Simulation summary

[r²SCAN] monoclinic Ge3O8Pb [C2/m, monoclinic], +1.6% uniaxial strain along [010]: mean electron mass = 0.18 m_e